{"compound": "Al2CS (11-20) surface", "space_group": "P3m1", "system": "5.2 Å film", "method": "HSE06@PBE", "calculated direct gap Eg,dir [eV]": 1.657}
{"compound": "orthorhombic BaF2", "space_group": "Pnma", "experiment": "BaF2 (fluorite, Fm-3m): smallest direct gap = 11.0 eV (single crystal, Γ15-Γ1 interband transition, above exciton peak, reflection spectra)", "method": "HSE03", "calculated direct gap Eg,dir [eV]": 8.699}
{"compound": "In3P2Sb", "space_group": "P3m1", "system": "(11-20) surface, 8.6 Å film", "method": "DFT (PBE)", "calculated direct gap Eg,dir [eV]": 1.034}
{"compound": "Sb2SSeTe", "space_group": "R3m", "method": "r²SCAN+D4", "calculated direct gap Eg,dir [eV]": 0.875}